AlN in the flat-layer P6_3/mmc-type hexagonal structure (planarity imposed), with Li on 2.08% and Hf on 4.17% of cation sites (fully relaxed Al45Hf2LiN48 supercell, one special quasi-random structure) was studied in r2SCAN+rVV10, where its effective coordination number of N equals 4.6 and its mean bond length of N equals 1.953 Å. Within DFT-r2SCAN, a free-standing (100) slab, 1.28 nm thick, of orthorhombic nickel monosilicide (Pnma) (atomic layers: 20, termination: Si on Ni (both surfaces), as-cut outer layer spacing: 0.87 Å, adsorbate: H (ordered, top surface), coverage: 5.4 atoms/nm²) (remark: not checked against measurements) is found to have an adsorption energy per H atom (against ½ H2, negative if bound, without zero-point energy) of -0.56 eV.